compound, space group, system, functional, remark, me* [m₀]
α-Rh2O3, -, (0001) in-plane biaxial strain of +3%, PBEsol, doubtful: the gap is so narrow that the bands may be inverted, 1.93
ordered Ga0.625Al0.375N, "Cm, monoclinic", uniaxially strained by +2% along [001], PBEsol, -, 0.22
CuNbO3, R-3c, -3% uniaxial strain along [11-20], GLLB-SC, -, 0.70
vacancy-ordered double perovskite Cs2PtCl6, "Fm-3m, cubic", (001) in-plane biaxial strain of +0.75%, WC, -, 0.87
HfPtS4, "P2/m, monoclinic", -, rev-vdW-DF2, -, 0.42
ordered Ga0.5Al0.5BN2, "Pm, monoclinic", -, PBE, doubtful, 0.50
CdZnW2O8, P2, +1.6% uniaxial strain along [001], PBE, -, 1.81
BiPSeTe2, -, free-standing 2D crystal, revPBE, -, 0.09
ordered SnS1.25Se0.75, "Pm, monoclinic", Pm atomic arrangement with 50% mixed pairs, LDA, doubtful, 0.32
anatase-type ZrO2, "I41/amd, tetragonal", (110) in-plane biaxial strain of -2%, PBEsol, -, 0.59
ordered W0.5Mo0.5Se1.5Te0.5, "P3m1, trigonal", (0001) in-plane biaxial strain of -2.4%, PBE+D3(BJ), -, 0.47
ordered Ge0.75Si0.25O2, "Cmmm, orthorhombic", -, AM05, -, 0.26
Al2SeS, -, sheet, revPBE, doubtful, 0.52
ordered Mg0.25Cd0.5Zn0.25O, "Pm, monoclinic", uniaxially strained by +1% along [001], PBEsol, -, 0.14
InGaO3, "Cm, monoclinic", uniaxially strained by -1.6% along [001], PBE, -, 0.19
SbNb2VO10, "Pm, monoclinic", -, PBE, -, 2.30